DFT results

Calculations on orthorhombic Mg3STe2 (Imm2) with PET-OMat-S+D3(BJ) (machine-learned potential) yield a maximum zone-centre vibrational frequency of the computational cell of 339.0 cm⁻¹. With DFT-r2SCAN, we obtain for changchengite (IrBiS) a maximum zone-centre vibrational frequency of the computational cell of 329.3 cm⁻¹. Calculations on ZnGaN2 (P-4m2) with PET-OMAD-S (machine-learned potential) yield a maximum zone-centre vibrational frequency of the computational cell of 638.0 cm⁻¹. Calculations on monoclinic AgPbBrCl2 (Pm) with PET-MAD-S 1.6 (machine-learned potential) yield a maximum zone-centre vibrational frequency of the computational cell of 209.3 cm⁻¹ and a mixing enthalpy with respect to Pm AgPbBr3 and Pm AgPbCl3 of -0.918 meV/atom.